Calculated properties

r2SCAN meta-GGA predicts that cubic AcTl3 (Pm-3m) has a g(EF) of 0.58 per eV per atom.
r2SCAN meta-GGA predicts that monoclinic Ca4Zn3Ga5 (Pm) has a g(EF) of 0.34 per eV per atom.
r2SCAN meta-GGA gives monoclinic Mg5Ag2 (C2/c) a g(EF) of 0.30 per eV per atom.
r2SCAN meta-GGA predicts that hexagonal Zr5PdSb3 (P6_3/mcm) has a g(EF) of 0.60 per eV per atom.